According to r²SCAN, LaEuCo2O6 in Pmn2_1 has a total magnetic moment per atom of 0.6 μ_B/atom.

At the r²SCAN level, Ti4Fe3Ir in Im-3m shows a total magnetic moment per atom of 0.2 μ_B/atom.

According to r2SCAN+rVV10, BaFeF4 in Cmc2_1 has a total magnetic moment per atom of 0.0 μ_B/atom.

According to GGA-PBE, CsNpO4 in P4/mmm has a total magnetic moment per atom of 0.0 μ_B/atom.

At the r2SCAN+rVV10 level, Hg2NiPdS4 in C2/c shows a total magnetic moment per atom of 0.0 μ_B/atom.

At the HSE06 level, Ba2LaTaO6 in Fm-3m shows a total magnetic moment per atom of 0.0 μ_B/atom.

At the r2SCANh level, Li3CuO2 in Ibam shows a total magnetic moment per atom of 0.0 μ_B/atom.

According to GGA-PBE, KNa2AuO2 in Pnnm has a total magnetic moment per atom of 0.0 μ_B/atom.

According to r²SCAN, TmIrH2 in P4/mmm (remark: 4f moments left out) has a total magnetic moment per atom of 0.0 μ_B/atom.

At the r²SCAN level, Sr2PdO2F2 in I4/mmm shows a total magnetic moment per atom of 0.0 μ_B/atom.

According to r²SCAN, LaRh2SnSi in P4/nmm has a total magnetic moment per atom of 0.0 μ_B/atom.

According to r²SCAN, Rh4Bi3Sb in Pm has a total magnetic moment per atom of 0.0 μ_B/atom.

According to r²SCAN, NiCrSbO6 in C2/m (remark: the magnetic order is undecided) has a total magnetic moment per atom of 0.3 μ_B/atom.

According to GGA-PBE, GeTa2O6 in C2/c has a total magnetic moment per atom of 0.0 μ_B/atom.

According to r2SCAN+rVV10, Sr2ZnO2Cl2 in I4/mmm has a total magnetic moment per atom of 0.0 μ_B/atom.

At the r2SCAN+U level, Sr3CoO5 in I4/mcm shows a total magnetic moment per atom of 0.0 μ_B/atom.

According to HSE06, AcNbO4 in I4_1/amd has a total magnetic moment per atom of 0.0 μ_B/atom.

According to r²SCAN, K2Ba4W2O11 in P1 has a total magnetic moment per atom of 0.0 μ_B/atom.

At the r²SCAN level, BaPtGe2P in I4mm shows a total magnetic moment per atom of 0.0 μ_B/atom.

According to GGA-PBE, perovskite lanthanum lutetium oxide has a total magnetic moment per atom of 0.0 μ_B/atom.

At the r2SCAN+U+rVV10 level, CaMn4O8 in P-1 shows a total magnetic moment per atom of 0.0 μ_B/atom.

At the r²SCAN level, WO3 (tungsten trioxide) in R3c shows a total magnetic moment per atom of 0.0 μ_B/atom.

According to r2SCAN+rVV10, RbTlTe in P213 has a total magnetic moment per atom of 0.0 μ_B/atom.

According to r²SCAN, Zr3O5(SO4) in P-3 has a total magnetic moment per atom of 0.0 μ_B/atom.